Simulation summary

compound  symmetry  theory  remark  result  experiment
intermetallic Ti7Ni3  P6_3mc, no. 186  EAM (force field)  -  shear modulus (Hill average) 21.08 GPa; Young's modulus (Hill average) 59.45 GPa; elastic constant C11 143.9 GPa; elastic constant C12 82.67 GPa; elastic constant C13 104.3 GPa; elastic constant C33 120.6 GPa  -
zinc-blende ZnS  -  PET-OMAD-S (machine-learned potential)  -  shear modulus (Hill average) 33.28 GPa; Young's modulus (Hill average) 87.09 GPa; elastic constant C11 102.4 GPa; elastic constant C12 62.42 GPa; elastic constant C44 46.85 GPa; Poisson's ratio (Hill average) 0.308  shear modulus = 32.3 GPa (sphalerite), Young's modulus = 74.5 GPa (Cleartran grade), C11 = 106.7 GPa (zincblende), C12 = 64.8 GPa (cubic (-43m), single crystal), C44 = 46.2 GPa (cubic ZnS structure), Poisson's ratio = 0.31 (cubic, polycrystal, 293 K)
tantalum molybdenum oxide (Ta2MoO6)  P4_2/mnm, no. 136  PET-MAD-S 1.6 (machine-learned potential)  -  shear modulus (Hill average) 112.1 GPa; Young's modulus (Hill average) 289.8 GPa; elastic constant C11 313.6 GPa; elastic constant C12 231.2 GPa; elastic constant C13 150.1 GPa; elastic constant C33 406.8 GPa  -
Mg2CdSe2Te  Cmc21  PET-OMAD-S (machine-learned potential)  -  shear modulus (Hill average) 13.32 GPa; Young's modulus (Hill average) 36.22 GPa; Poisson's ratio (Hill average) 0.359; longitudinal speed of sound in a polycrystal 3.764 km/s; transverse speed of sound in a polycrystal 1.763 km/s; elastic Debye temperature 192.7 K  -
intermetallic CrPdAu2  P4/mmm, no. 123  SevenNet-l3i5 (machine-learned potential)  doubtful: it relaxed to a cell whose proportions differ from the given one's by over 8%  shear modulus (Hill average) 36.97 GPa; Young's modulus (Hill average) 101.8 GPa; elastic constant C11 176.8 GPa; elastic constant C12 102.7 GPa; elastic constant C13 131.6 GPa; elastic constant C33 158.8 GPa  -
scandium indium gallium nitride (Sc3In2Ga2N7)  R3m, no. 160  PET-MAD-S 1.6 (machine-learned potential)  -  shear modulus (Hill average) 103.4 GPa; Young's modulus (Hill average) 267.1 GPa; elastic constant C11 394.0 GPa; elastic constant C12 149.0 GPa; elastic constant C13 105.5 GPa; elastic constant C33 415.4 GPa  -
GaAlAsSb  R3m, no. 160  PET-MAD-S 1.6 (machine-learned potential)  -  shear modulus (Hill average) 33.61 GPa; Young's modulus (Hill average) 84.38 GPa; elastic constant C11 105.8 GPa; elastic constant C12 34.82 GPa; elastic constant C13 29.03 GPa; elastic constant C33 120.0 GPa  -
intermetallic Hf8Co4CuRh3  I4/mmm, no. 139  PET-OMat-S (machine-learned potential)  -  shear modulus (Hill average) 37.44 GPa; Young's modulus (Hill average) 103.9 GPa; highest zone-centre vibration of the computed cell 170.4 cm⁻¹; energy of mixing from Hf2CoRh and Hf2CoCu in the P4/mmm structure 1.894 meV/atom; Poisson's ratio (Hill average) 0.387; longitudinal speed of sound in a polycrystal 3.989 km/s  -
Sr2PdNi3As4  P-4m2  MACE-MPA-0 (machine-learned potential)  -  shear modulus (Hill average) 37.19 GPa; Young's modulus (Hill average) 96.76 GPa; elastic constant C11 133.6 GPa; elastic constant C12 45.71 GPa; elastic constant C13 59.10 GPa; elastic constant C33 134.6 GPa  -
Zn2Si2PAs3  C2  PET-MAD-S 1.6+D3(BJ) (machine-learned potential)  -  shear modulus (Hill average) 47.47 GPa; Young's modulus (Hill average) 117.8 GPa; Poisson's ratio (Hill average) 0.241; longitudinal speed of sound in a polycrystal 5.569 km/s; transverse speed of sound in a polycrystal 3.252 km/s; elastic Debye temperature 392.5 K  -
intermetallic Ir2Rh3Pt2  C2/m, no. 12  PET-OMAD-S (machine-learned potential)  -  shear modulus (Hill average) 172.5 GPa; Young's modulus (Hill average) 437.8 GPa; highest zone-centre vibration of the computed cell 218.7 cm⁻¹; Poisson's ratio (Hill average) 0.269; longitudinal speed of sound in a polycrystal 5.462 km/s; transverse speed of sound in a polycrystal 3.070 km/s  -
intermetallic La3Ag2Al7  R-3m, no. 166  PET-OMAD-S (machine-learned potential)  -  shear modulus (Hill average) 31.96 GPa; Young's modulus (Hill average) 83.13 GPa; elastic constant C11 109.1 GPa; elastic constant C12 58.73 GPa; elastic constant C13 34.39 GPa; elastic constant C33 153.7 GPa  -
Ca4Zn4AsP3H4  Cm  PET-OMat-S (machine-learned potential)  -  shear modulus (Hill average) 42.17 GPa; Young's modulus (Hill average) 101.4 GPa; highest zone-centre vibration of the computed cell 1343 cm⁻¹; energy of mixing from CaZnPH and CaZnAsH in the P63mc structure 1.801 meV/atom; Poisson's ratio (Hill average) 0.202; longitudinal speed of sound in a polycrystal 5.617 km/s  -
Ca2GeTe3  Immm  DFT (LDA)  -  shear modulus (Hill average) 30.66 GPa; Young's modulus (Hill average) 75.92 GPa; Poisson's ratio (Hill average) 0.238; longitudinal speed of sound in a polycrystal 4.171 km/s; transverse speed of sound in a polycrystal 2.446 km/s; elastic Debye temperature 263.0 K  -
intermetallic Rb5CuBi2  R-3m, no. 166  DFT-PBEsol  -  shear modulus (Hill average) 4.69 GPa; Young's modulus (Hill average) 12.63 GPa; elastic constant C11 25.98 GPa; elastic constant C12 10.98 GPa; elastic constant C13 3.49 GPa; elastic constant C33 35.02 GPa  -
intermetallic La3Cu2  I4/mmm, no. 139  MACE-MPA-0 (machine-learned potential)  -  shear modulus (Hill average) 17.68 GPa; Young's modulus (Hill average) 46.20 GPa; elastic constant C11 64.03 GPa; elastic constant C12 33.28 GPa; elastic constant C13 27.86 GPa; elastic constant C33 54.23 GPa  -
Ca3SO5  Imm2, no. 44  DFT-HSE06  -  shear modulus (Hill average) 32.74 GPa; Young's modulus (Hill average) 85.56 GPa; Poisson's ratio (Hill average) 0.307; longitudinal speed of sound in a polycrystal 6.297 km/s; transverse speed of sound in a polycrystal 3.326 km/s; elastic Debye temperature 454.1 K  -
intermetallic Ca6PdAu5  Cmmm, no. 65  SevenNet-0 (machine-learned potential)  -  shear modulus (Hill average) 16.94 GPa; Young's modulus (Hill average) 45.62 GPa; Poisson's ratio (Hill average) 0.346; longitudinal speed of sound in a polycrystal 3.071 km/s; transverse speed of sound in a polycrystal 1.490 km/s; elastic Debye temperature 172.5 K  -
Ba3La3As2PSe3  Cm  DFT-HSE06  -  shear modulus (Hill average) 31.48 GPa; Young's modulus (Hill average) 78.45 GPa; energy of mixing from BaLaPSe and BaLaAsSe in the R3m structure 0.692 meV/atom; Poisson's ratio (Hill average) 0.246; longitudinal speed of sound in a polycrystal 4.200 km/s; transverse speed of sound in a polycrystal 2.438 km/s  -
intermetallic La2RuCo3  P6_3/mmc, no. 194  PET-OMat-S (machine-learned potential)  -  shear modulus (Hill average) 12.74 GPa; Young's modulus (Hill average) 36.51 GPa; elastic constant C11 109.5 GPa; elastic constant C12 83.73 GPa; elastic constant C13 83.23 GPa; elastic constant C33 99.62 GPa  -
Fr3KBr2Cl2  Cmmm, no. 65  DFT-r2SCAN  -  shear modulus (Hill average) 5.88 GPa; Young's modulus (Hill average) 15.37 GPa; energy of mixing from Fr3KBr4 and Fr3KCl4 in the Cmmm structure 1.324 meV/atom; Poisson's ratio (Hill average) 0.308; longitudinal speed of sound in a polycrystal 2.209 km/s; transverse speed of sound in a polycrystal 1.164 km/s  -
LiBaBiI5Cl  P1, no. 1  DFT-PBEsol  -  shear modulus (Hill average) 5.62 GPa; Young's modulus (Hill average) 14.71 GPa; highest zone-centre vibration of the computed cell 261.6 cm⁻¹; energy of mixing from LiBaBiCl6 and LiBaBiI6 in the P312 structure -1.46 meV/atom; Poisson's ratio (Hill average) 0.308; longitudinal speed of sound in a polycrystal 2.037 km/s  -
RuNi4  I4/m  PET-OMat-S (machine-learned potential)  -  shear modulus (Hill average) 98.62 GPa; Young's modulus (Hill average) 253.9 GPa; elastic constant C11 304.7 GPa; elastic constant C12 140.0 GPa; elastic constant C13 158.6 GPa; elastic constant C33 266.9 GPa  -
calcium tungsten oxide (Ca2WO5)  C2, no. 5  SevenNet-0 (machine-learned potential)  doubtful: it relaxed to a cell whose proportions differ from the given one's by over 8%  shear modulus (Hill average) 28.22 GPa; Young's modulus (Hill average) 76.40 GPa; Poisson's ratio (Hill average) 0.354; longitudinal speed of sound in a polycrystal 5.210 km/s; transverse speed of sound in a polycrystal 2.479 km/s; elastic Debye temperature 332.6 K  -